Calculated properties

Task: estimate the r2SCAN result for monoclinic In₂AlP₂N [Cm].
Answer: mean distance between the nitrogen site and the 4 closest atoms 2.143 Å

Task: estimate the PBEsol result for orthorhombic WAg₂ [Immm].
Answer: D(E) averaged from about 0.2 eV below to about 0.2 eV above E_F 1.205 states/eV per atom and mean carrier speed at the Fermi energy 2.889 10⁵ m/s

Q: What does SevenNet-l3i5 (machine-learned potential) give for tetragonal V₄GaGe [P4/mmm] (+2% isotropic strain within the (001) plane)?
A: The lowest q = 0 optical phonon frequency ν_opt (minus sign if imaginary) is 103.3 cm-1.

Task: estimate the HSE06 result for In3AlP4 [R3m].
Answer: atomic volume 24.3 Å3/atom

Task: estimate the MS2 result for full-Heusler MnFe₂Si (shear strain of +2.4% between the [110] and [001] directions).
Answer: D(E) averaged from about 0.2 eV below to about 0.2 eV above E_F 0.817 states/eV per atom, mean carrier speed at the Fermi energy 1.577 10⁵ m/s, spin polarization around the Fermi energy 99.92 % and maximum local spin moment 2.329 μ_B

Q: What does PBEsol give for monoclinic Mg₄NbS₃O₂ [Cm]?
A: The ΔH_f is -1.51 eV/atom.

Q: What does PBEsol give for CsMgAuSe2 [P2/c] (remark: doubtful: it relaxed to a cell whose proportions differ from the given one's by over 8%)?
A: The atomic volume is 28.8 Å3/atom.

Task: estimate the mBEEF result for orthorhombic BaCaZnAs₂ [Cmc2₁].
Answer: calculated band gap 0.97 eV